Simulation summary

According to r2SCAN+rVV10, the band of the skeletal bend at CH bonded to two C (the lower in wavenumber of 2 such; one mode per cell) at the reacting site after the step O-H* + SiPh(OMe)3 → O-SiPh(OMe)2* + MeOH on OH-terminated α-cristobalite SiO2(101) with 4.9 single Si-OH groups per nm² (simulation cell of 1.6 nm²) (remark: not checked against measurements; the product may have lower forms) has an absolute IR intensity A per cell (E-field perpendicular to the surface) of 3.6 km/mol.